{"compound": "amorphous SiO2 with 4.1 OH/nm²", "system": "bis(ethylcyclopentadienyl)ruthenium adsorbed on a full inhibitor layer of (3-aminopropyl)triethoxysilane (bound by APTES + H* → SiC7H18NO2* + C2H6O; 1.4 per nm²), A = 1.45 nm² per cell", "method": "transition-state theory on rev-vdW-DF2//r2SCAN+rVV10", "remark": "not checked against measurements; one patch of a glass that a learned potential made; the slab has a lower form; with estimated vibrations", "Arrhenius activation energy of molecular desorption at 250 °C [eV]": 0.67, "log10(k_des/s⁻¹) for molecular desorption at 150 °C": 10.2, "log10(k_des/s⁻¹) for molecular desorption at 250 °C": 11.8, "log10(k_des/s⁻¹) for molecular desorption at 350 °C": 12.8}